B3LYP-D4/C-PCM with no outer waters predicts that the water-solvated [WO(H2PO4)(OH)2(H2O)2] complex (distorted octahedral, doublet, ligand bound by 1 phosphoryl O, protonated at phosphoryl O ×2; ligand, in any protonation state: phosphate) has a d(W–O_phosphoryl) of 2.066 angstrom, a bond distance between tungsten and the oxo oxygen of 1.719 angstrom, a shortest W–OH bond length of 1.952 angstrom, a maximum W–O bond length to a hydroxide ligand of 1.964 angstrom, a shortest W–O(aqua) bond length of 2.194 angstrom and a greatest tungsten–oxygen bond length to an aqua ligand of 2.334 angstrom.